Simulation summary

formula  space group  theory  result  observed
NiIr5  Cmmm  r²SCAN  saturation magnetic polarisation Js 0.20 T; spin polarisation P(EF) 17 %  -
TiFe4Al  F-43m  r²SCAN  saturation magnetic polarisation Js 1.08 T; spin polarisation P(EF) 47 %  -
RbPuCl5  C2/c  r²SCAN+rVV10  saturation magnetic polarisation Js 0.22 T  -
V4Fe3Ru2  P-3m1  r²SCAN  saturation magnetic polarisation Js 0.56 T; spin polarisation P(EF) 16 %  -
MgIn2VF6  Fm-3m  r²SCAN+U  saturation magnetic polarisation Js 0.25 T  -
Fe3AuO  Cmcm  r²SCAN  saturation magnetic polarisation Js 1.80 T; spin polarisation P(EF) -40 %  -
LiAgRhF6  P-31c  r²SCAN  saturation magnetic polarisation Js 0.10 T; spin polarisation P(EF) -100 %  -
VCo2Pd  R-3m  r²SCAN  saturation magnetic polarisation Js 0.26 T; spin polarisation P(EF) -57 %  -
Eu2YbAsCl3  P4/mmm  r²SCAN+rVV10  saturation magnetic polarisation Js 0.83 T; spin polarisation P(EF) 95 %  -
NiV2(NH3)2O6  Pnma  r²SCAN+U  saturation magnetic polarisation Js 0.13 T  -
VMn2Ru  F-43m  r²SCAN  saturation magnetic polarisation Js 0.45 T; spin polarisation P(EF) 9 %  -
Ni2Pd9Bi  P4/mmm  r²SCAN  saturation magnetic polarisation Js 0.25 T; spin polarisation P(EF) -37 %  -
FeRh2O6  P-31m  r²SCAN+U  saturation magnetic polarisation Js 0.25 T; spin polarisation P(EF) 100 %  -
Sc5Mg  P4/mmm  r²SCAN  saturation magnetic polarisation Js 0.13 T; spin polarisation P(EF) 16 %  -
Fe6NiIr  P4/mmm  r²SCAN  saturation magnetic polarisation Js 2.24 T; spin polarisation P(EF) -31 %  -
ScMnZn17  R3m  r²SCAN  saturation magnetic polarisation Js 0.17 T; spin polarisation P(EF) -8 %  -
Ba2CaCuGa2F14  C2/c  r²SCAN+U  saturation magnetic polarisation Js 0.043 T  -
Sc6RuGe2  P-62m  r²SCAN  saturation magnetic polarisation Js 0.050 T; spin polarisation P(EF) 59 %  -
CuGaRhO4  Imma  r²SCAN  saturation magnetic polarisation Js 0.16 T; spin polarisation P(EF) -100 %  -
Ti2Mn  I4/mcm  r²SCAN  saturation magnetic polarisation Js 0.12 T; spin polarisation P(EF) 36 %  -
cubic spinel cobalt ferrite  -  r²SCAN+U  saturation magnetic polarisation Js 1.08 T  saturation magnetisation 0.534 T (spinel, 298 K)
NiPt2Cu  R-3m  r²SCAN  saturation magnetic polarisation Js 0.28 T; spin polarisation P(EF) -47 %  -
YTi2Zn9  R-3m  r²SCAN  saturation magnetic polarisation Js 0.18 T; spin polarisation P(EF) -4 %  -
C2H7O8P2Yb  P-1  r²SCAN+rVV10  saturation magnetic polarisation Js 0.059 T  -